Simulation summary

formula	space group	method	calculated minimum direct band gap with spin-orbit coupling [eV]
Rb₄PoO₅	No. 2	r²SCAN	1.48
PtTe₂S₆	No. 12	r2SCAN+rVV10	0.76